Calculated properties

Formula; Symmetry; System; Method; Remark; Result
Ru; P63/mmc; in uniaxial strain normal to (11-20), lateral lattice held; r²SCAN; "not checked against measurements; in r2SCAN an instability sets in before the peak"; "ideal strength with lateral strains fixed at zero (first peak in true stress) 45.0 GPa; engineering tensile strain at peak stress 18 %; ideal strength divided by the uniaxial-strain modulus 0.075"
WSi2; I4/mmm; C11b structure, uniaxial strain perpendicular to (110), in-plane lattice parameters fixed; GGA-PBEsol; "not checked against measurements; in r2SCAN an instability sets in before the peak"; "ideal strength with lateral strains fixed at zero (first peak in true stress) 43.4 GPa; engineering tensile strain at peak stress 24 %"
Si3N4; P63/m; beta-Si3N4 lattice, one-dimensional strain perpendicular to the (0001) planes, laterally clamped; RPBE; not checked against measurements; "ideal strength with lateral strains fixed at zero (first peak in true stress) 54.1 GPa; engineering tensile strain at peak stress 27 %"
C; Fd-3m; strained along the (100) plane normal, no lateral cell relaxation; HSE06 on r²SCAN geometries; "not checked against measurements; in r2SCAN an instability sets in before the peak"; ideal uniaxial strength at zero transverse strain (estimated at the strain where the r2SCAN stress peaks) 254.3 GPa
InP; F-43m; strained along the (110) plane normal, no lateral cell relaxation; r²SCAN; not checked against measurements; "ideal strength with lateral strains fixed at zero (first peak in true stress) 13.6 GPa; engineering tensile strain at peak stress 24 %; ideal strength divided by the uniaxial-strain modulus 0.112"
HfO2; P21/c; baddeleyite, a < b < c, β = 100°, uniaxial strain perpendicular to (010), transverse lattice vectors fixed; RPBE; not checked against measurements; "ideal strength with lateral strains fixed at zero (first peak in true stress) 15.0 GPa; engineering tensile strain at peak stress 6.6 %"
SiC; P63mc; 4H polytype, in uniaxial strain normal to (0001), lateral lattice held; GGA-PBEsol; not checked against measurements; "ideal strength with lateral strains fixed at zero (first peak in true stress) 47.7 GPa; engineering tensile strain at peak stress 15 %"
LiTaO3; R3c; LiNbO3-type, uniaxial strain perpendicular to (0001), lateral lattice parameters fixed; GGA-PBEsol; "not checked against measurements; in r2SCAN an instability sets in before the peak"; "ideal strength with lateral strains fixed at zero (first peak in true stress) 30.6 GPa; engineering tensile strain at peak stress 21 %"
NiAl; Pm-3m; strained along the (100) plane normal, no lateral cell relaxation; r²SCAN; "not checked against measurements; run without spin, though a magnetic state lies lower at the highest stress; in r2SCAN an instability sets in before the peak"; "ideal strength with lateral strains fixed at zero (first peak in true stress) 35.5 GPa; engineering tensile strain at peak stress 57 %; ideal strength divided by the uniaxial-strain modulus 0.152"
MoSi2; I4/mmm; C11b structure, uniaxial strain perpendicular to (001), in-plane lattice parameters fixed; r²SCAN; "not checked against measurements; in r2SCAN an instability sets in before the peak"; "ideal strength with lateral strains fixed at zero (first peak in true stress) 37.9 GPa; engineering tensile strain at peak stress 18 %; ideal strength divided by the uniaxial-strain modulus 0.070"
RuAl; Pm-3m; strained along the (110) plane normal, no lateral cell relaxation; r²SCAN; "not checked against measurements; run without spin, though a magnetic state lies lower at the highest stress; in r2SCAN an instability sets in before the peak"; "ideal strength with lateral strains fixed at zero (first peak in true stress) 39.2 GPa; engineering tensile strain at peak stress 24 %; ideal strength divided by the uniaxial-strain modulus 0.101"
LiNbO3; R3c; LiNbO3-type structure, in uniaxial strain normal to (11-20), lateral lattice held; RPBE; not checked against measurements; "ideal strength with lateral strains fixed at zero (first peak in true stress) 5.38 GPa; engineering tensile strain at peak stress 5.2 %"
GaN; P63mc; B4 structure, uniaxial strain εzz with z ⊥ (11-20), εxx = εyy = 0; RPBE; not checked against measurements; "ideal strength with lateral strains fixed at zero (first peak in true stress) 32.5 GPa; engineering tensile strain at peak stress 24 %"
Cu; Fm-3m; strained along the (110) plane normal, no lateral cell relaxation; RPBE; "not checked against measurements; in r2SCAN an instability sets in before the peak"; "ideal strength with lateral strains fixed at zero (first peak in true stress) 17.2 GPa; engineering tensile strain at peak stress 40.5 %"
GaAs; F-43m; in uniaxial strain normal to (110), lateral lattice held; RPBE; not checked against measurements; "ideal strength with lateral strains fixed at zero (first peak in true stress) 11.2 GPa; engineering tensile strain at peak stress 24 %"
Ta; Im-3m; strained along the (110) plane normal, no lateral cell relaxation; RPBE; "not checked against measurements; in r2SCAN an instability sets in before the peak"; "ideal strength with lateral strains fixed at zero (first peak in true stress) 32.6 GPa; engineering tensile strain at peak stress 33 %"